Computed values

ZrTiPtSe6 in P3m1
functional: rVV10
lowest zone-centre optic mode frequency (negative when imaginary): 23.35 cm-1

Ti3S2Se3Te in P3m1
functional: DFT (LDA)
atomic volume: 20.1 A^3/atom

Au2AgPdIn2 in P-4m2
functional: DFT-HSE06
ΔH_f: -0.17 eV atom⁻¹

NbCuB in P-62m
functional: MACE-MPA-0 (machine-learned potential)
lowest zone-centre optic mode frequency (negative when imaginary): 116.5 cm-1